r2SCAN+rVV10 predicts that Rh3Ni [Fmmm] has a cell volume per atom of 13 Å3/atom.